DFT results

formula, system, functional, remark, ΔE_diss(0 K) [eV]
gas-phase dissociation HfMeF2 → HfMeF + F, -, r2SCAN-D4//ωB97X-D3(BJ), not checked against measurements; the spin-orbit correction may lower a closed shell slightly too much, 7.02
gas-phase dissociation allyl → CH2=C=CH2 + H, parent molecule: allyl radical, r2SCAN-D4//ωB97X-D3(BJ), not checked against measurements, 2.57
the gas-phase dissociation ZrCpF → ZrF + Cp, -, r2SCAN-D4//ωB97X-D3(BJ), not checked against measurements; a ground state's spin is unsure, 4.66
vapor-phase elimination of atomic Br from InBr3 to give InBr2, -, ωB97M-V//ωB97X-D3(BJ), not checked against measurements, 3.10
gas-phase dissociation Ta(NEtMe)2 → Ta(NEtMe) + NEtMe, -, B2GP-PLYP-D3(BJ)//ωB97X-D3(BJ), not checked against measurements; spin-contaminated, 4.12
gas-phase dissociation GaMe2(NCO) → GaMe2 + NCO, -, r2SCAN-D4//ωB97X-D3(BJ), not checked against measurements, 4.55
gas-phase dissociation WMe5 → WMe4 + CH3, -, ωB97M-V//ωB97X-D3(BJ), not checked against measurements, 1.69
gas-phase dissociation AgCl(CNMe) → Ag(CNMe) + Cl, CNMe: methyl isocyanide, CCSD(T)//ωB97X-D3(BJ), not checked against measurements, 4.55